Crystal  Space group  System  Method  Remark  Result
HCHO(a) → CH2(a) + O(a) on Ir(111) precovered with 1.9 hexafluoroacetylacetonato ligands/nm²  -  1.61 nm² cell, hfac: hexafluoroacetylacetonate  rev-vdW-DF2  not checked against measurements  reaction energy with each species adsorbed separately -0.06 eV
vapor-phase silylation Rh(acac)(1,5-cod) + SiH2Cl2 → Rh(SiHCl2)(1,5-cod) + Hacac  -  Hacac: acetylacetone (enol), acac: acetylacetonate, cod: 1,5-cyclooctadiene  PBE0-D3(BJ)//ωB97X-D3(BJ)  not checked against measurements; an atom bridges the metal and another atom in the product  298 K reaction enthalpy 77.1 kJ mol⁻¹
LaF3(0001) slab  -  ligand transfer F* + B(OCH3)3 → OCH3* + BF(OCH3)2, which hands OCH3 to a top La atom (originally bonded to 9 F), cell area 1.33 nm²  ωB97M-V//r²SCAN+rVV10  r2SCAN+rVV10 missed its lab check on barriers; a higher saddle may lie on the way; a lower path may exist; the saddle covers only a later part of the step  E(TS) − E(adsorbed state) 1.21 eV; energy of the TS referenced to the separated reactants -0.07 eV
CdTe  F-43m, cubic  Cd vacancy at the Te-core 30° Shockley partial, dislocation with b = 1/6⟨112⟩ and u = ⟨110⟩ on the (111) slip plane, lowest-energy core found, one defect per 18.5 Å of dislocation  r²SCAN  not checked against measurements  0/-1 charge-state transition energy in the bulk crystal, away from the dislocation, referenced to the bulk valence band edge 0.14 eV; -1/-2 charge-state transition energy in the bulk crystal, away from the dislocation, referenced to the bulk valence band edge 0.30 eV
4H-polytype SiC(0001) with a single H on each top Si atom, after it has adsorbed 6.1 HF per nm²  -  reaction HF(g) → HF(surface, split or whole), cell area 0.98 nm²  rev-vdW-DF2//r²SCAN+rVV10  r2SCAN+rVV10 missed its lab check on metals; a rebuilt layer, which a real surface needn't reach; on the hexagonally stacked one of this polytype's two terraces  mean energy of reaction for building up this coverage from zero -0.97 eV; mean differential reaction energy over the coverage step from 4.1 per nm² to this coverage -1.02 eV
Zn solute at the Σ7(321)[-111] STGB of fcc Rh  -  1 solute atom per 0.81 nm²  r²SCAN  only its sign was checked against measurements; the host has moments that may be an artifact  Rice-Wang embrittlement energy per solute atom, signed negative for embrittlers and positive for cohesion enhancers, solute at its lowest-energy site on either fracture surface -0.77 eV; change in ideal work of separation per area, solute in its most stable free-surface site on either side -0.15 J/m2
MgZnO2 (space group 26, Pmc2₁) with an In concentration of 6.6×10²⁰ cm⁻³ on Mg sites (3.12% of them)  -  ordered alloy phase, periodic dopants in the neutral charge state, undoped r2SCAN lattice vectors, spin-orbit effects omitted  TASK on r²SCAN geometries  not checked against measurements  doping-induced valence band edge shift (aligned at the host cores) -0.015 eV; retained spectral weight at the valence band maximum (VBM) 98 %; percentage contribution of indium to the valence band maximum (VBM) 0.1 %; shift of the conduction band minimum on doping, referenced to the host atomic cores -0.267 eV; remaining spectral weight at the bottom of the conduction band 90 %; In character of the CBM 10 %
NiAl  Pm-3m  dissolved Be, rich limits set by the pure elements or spontaneous vacancies, ignoring other compounds  PBEsol on r²SCAN geometries  the same calculation in r2SCAN missed its lab check; this route is in doubt  activation energy for Ni-vacancy-mediated diffusion at equilibrium under Ni-rich conditions, referenced to the most stable site 5.49 eV; Q (V_Al mechanism, equilibrium, Ni-rich, from the most stable site) 2.90 eV; Q (V_Ni mechanism, equilibrium, Al-rich, from the most stable site) 2.41 eV; activation energy for Al-vacancy-mediated diffusion at equilibrium under Al-rich conditions, referenced to the most stable site 4.29 eV
theta-Al2O3  C2/m  Hf on Al's site next to Si on Al's site, charge +1, spin 1/2, on the Al site with 4 O at a mean 1.77 Å and the Al site with 6 O at a mean 1.93 Å, about Cs symmetry, nucleus: Al with 6 O at 1.84 to 2.01 Å, 4.38 Å from the atom with the most spin  HSE06  this charge is never the stable one; the isotropic part lacks core polarization  principal ²⁷Al hyperfine coupling of smallest magnitude 30.8 MHz; principal ²⁷Al hyperfine coupling of second-largest magnitude 31.1 MHz; principal ²⁷Al hyperfine coupling of largest magnitude 35.3 MHz
a-InGaO (In:Ga = 2:1)  -  O atom (neighbours Ga at 1.89 Å (which has 4 O), Ga at 1.93 Å (4 O), In at 2.17 Å (5 O), In at 2.56 Å (5 O); 1.69 Å from the defect) at an O vacancy (charge +2; the missing O was bonded to 3 In and 1 Ga; nearest metals In at 2.1 Å, Ga at 2.1 Å, In at 2.4 Å, In at 2.7 Å and Ga at 3.1 Å), spectral broadening 1 eV, measured ZnO peak used as the energy calibration standard  r²SCAN with half a core hole  such values missed their lab check; a learned potential made the glass  O K-edge onset energy (σ = 0.25 Mb) 532.45 eV; O K-edge XAS centroid (528–548 eV) 538.81 eV; O K-edge XANES peak energy (peak 1 of 3) 534.9 eV; energy position of oxygen K-edge XANES peak 2 of 3 536.7 eV; O K-edge absorption peak energy (3rd of 3 peaks) 546.0 eV
gas-phase protolysis TaH3Cp2 + CH3C(O)OH → TaH3(CH3C(O)O)Cp + CpH  -  -  r²SCAN-D4//ωB97X-D3(BJ)  the same calculation in ωB97M-V missed its lab check on activation energies; part of the path wasn't followed, so the barrier may be higher  298 K activation enthalpy for the singlet channel measured from the separated-reactant asymptote 119.7 kJ mol⁻¹
a-InZnO (In:Zn = 1:2)  -  In atom (bonded to 5 O; 3.07 Å from the defect) at an O vacancy holding one H (charge +1; as H on metal; the missing O was bonded to 1 In and 3 Zn; nearest metals Zn at 1.7 Å, Zn at 2.0 Å, Zn at 2.3 Å, In at 2.8 Å and In at 3.1 Å)  HSE06 on r²SCAN geometries  such values missed their lab check, which had only other elements; a learned potential made the glass; includes a lasting rearrangement of the glass; the sign means little, as η is near 1  ¹¹⁵In NQCC (C_Q) 148 MHz
In-Ga-Zn oxide (amorphous, 1:2:1 metal atomic ratio)  -  Ga atom (with a share of the trapped electrons; neighbours O at 1.90, 1.93, 2.12 and 2.31 Å; nearest metal Ga at 2.70 Å; 1.53 Å from the defect) at an O vacancy (charge 0; the missing O was bonded to 1 In and 2 Ga; nearest metals Ga at 1.5 Å, Ga at 1.6 Å, In at 2.3 Å, Zn at 2.9 Å and Zn at 2.9 Å)  r²SCAN  a learned potential made the glass  additional s electron count in the atom's sphere compared with its defect-free value 0.10
amorphous In-Ga-Zn oxide (In:Ga:Zn = 2:1:2)  -  O atom (bonded to 2 In, 1 Ga and 1 Zn; 3.13 Å from the defect) at an O vacancy with one H 2.1 Å away (charge -1; as H on metal; the missing O was bonded to 3 In and 1 Zn; the metals nearest to the vacant site are Zn at 1.7 Å, In at 1.7 Å, In at 2.1 Å, In at 2.6 Å and Zn at 3.6 Å)  r²SCAN  not checked against measurements; a learned potential made the glass; it may ionize in a larger cell; metals trap two of the electrons, and in HSE06 such forms are almost never as stable as charge +1; without the cell's charged background, about 0.2 eV higher per unit of positive charge; with the core hole its sign may differ  ΔEB(O 1s, initial state) with respect to the pristine-film O average -0.50 eV; initial-state O 1s core-level binding energy shift relative to the same atom in the defect-free structure -0.14 eV
near-interface Ge dangling bond backed by three Ge, GeO2 on Ge(001)  -  1.5 Å into the Ge from interface 2, total charge -1, reaction: Ge-H + H in a bond of the channel → bare Ge + H2  r²SCAN + harmonic transition-state theory  one path at one site in one model; the bonds that change differ from those named; may include a change elsewhere in the stack; an end point may not be fully relaxed; the products have a lower arrangement; only H's modes are counted; no tunnelling; not checked against measurements  reverse H/D kinetic isotope effect at 125 °C 3.9; reverse H/D kinetic isotope effect at 400 °C 2.7
CW  P-6m2, hexagonal  bound B–vacancy pair, with the vacancy on the W site,, B at a site neighboring 2 C  PBEsol on rescaled r²SCAN geometries  not checked against measurements  binding energy Eb between the vacancy and the B interstitial (zero-point vibrations omitted, positive if binding is favourable) 1.80 eV; B–vacancy binding energy (relative to interstitial B, positive for attraction, with r2SCAN ZPE correction) 1.82 eV